{"compound": "CuScSe3Sr", "space_group": "Pnma, orthorhombic", "method": "r²SCAN", "conduction-band effective mass [m_0]": 0.82}
{"compound": "Co3GaGd3", "space_group": "Cmcm, orthorhombic", "method": "r²SCAN", "resistivity–mean free path product along the worst axis [×10⁻¹⁶ Ω m²]": 29.6, "degree of transport spin polarisation [%]": -26}
{"compound": "Nb2O7Ti", "space_group": "Cm, monoclinic", "method": "r²SCAN", "electron effective mass m_n* (density of states) [m_0]": 1.1, "effective density of states in the conduction band at 300 K [per cm³]": 2.9e+19, "energy difference between the first and second conduction bands [eV]": 0.37, "effective mass (holes) [m_0]": 12, "valence-band density-of-states effective mass [m_0]": 14, "effective density of states in the valence band at 300 K [per cm³]": 1.3e+21}
{"compound": "C14H8Cl4K2O5", "space_group": "C2/c, monoclinic", "method": "r2SCAN+rVV10", "average QTAIM atomic volume of K [Å³]": 20.0, "average QTAIM atomic volume of H [Å³]": 4.9, "average QTAIM atomic volume of C [Å³]": 9.5, "average QTAIM atomic volume of O [Å³]": 17.9, "average QTAIM atomic volume of Cl [Å³]": 28.5}
{"compound": "AgCl4KMn", "space_group": "P21/m, monoclinic", "method": "r2SCAN+U+rVV10", "average partial charge on potassium by Bader partitioning [e]": 0.88, "average partial charge on silver by Bader partitioning [e]": 0.60, "average partial charge on manganese by Bader partitioning [e]": 1.39, "average partial charge on chlorine by Bader partitioning [e]": -0.71}
{"compound": "BrHgLaO2", "space_group": "P21/m, monoclinic", "method": "r²SCAN", "r²SCAN energy gap without spin-orbit interaction [eV]": 2.95}
{"compound": "MnRuTi2", "space_group": "Fm-3m, cubic", "method": "r²SCAN", "bare plasma frequency ω_pl [eV]": 5.21, "root-mean-square Fermi velocity [×10⁵ m/s]": 4.76, "ρ_0 × λ [×10⁻¹⁶ Ω m²]": 10.0, "degree of transport spin polarisation [%]": -23}
{"compound": "PtTe5", "space_group": "C2/m, monoclinic", "method": "r2SCAN+rVV10", "Fermi-level density of states [per eV per atom]": 0.31}
{"compound": "Co8P5Pr", "space_group": "Pmmn, orthorhombic", "method": "r²SCAN", "average partial charge on praseodymium by Bader partitioning [e]": 1.59, "average partial charge on cobalt by Bader partitioning [e]": 0.17, "average partial charge on phosphorus by Bader partitioning [e]": -0.59}
{"compound": "Ga3Ru4Ti2", "space_group": "P-3m1, trigonal", "method": "r²SCAN", "reflectance (λ = 450 nm) [%]": 55, "reflectance (λ = 550 nm) [%]": 59, "reflectance (λ = 633 nm) [%]": 58, "reflectance (λ = 650 nm) [%]": 57}
{"compound": "Ir6MnTi", "space_group": "P4/mmm, tetragonal", "method": "r²SCAN", "Ti 3d PDOS at E_F (states/eV/Ti atom)": 0.41, "Mn 3d PDOS at E_F (states/eV/Mn atom)": 0.63, "Ir 5d PDOS at E_F (states/eV/Ir atom)": 0.75}
{"compound": "BaSm2S4", "space_group": "Pnma", "method": "r2SCAN+rVV10", "conduction-band effective mass [m_0]": 0.55}